Simulation summary

[PET-OMAD-S (machine-learned potential)] Hg₂Zn₂Se₃Te in Cm: VRH shear modulus G = 18.33 GPa, Hill-averaged Young's modulus = 49.19 GPa, polycrystalline Poisson's ratio ν (Hill average) = 0.342, speed of sound (longitudinal, polycrystalline) = 3.314 km/s, transverse sound velocity v_t of the polycrystalline aggregate = 1.625 km/s, elastic Debye temperature θ_D = 181.6 K
[DSH] Zr₂Pd₂AlSb in I4̄2d: theoretical band gap = 0.6 eV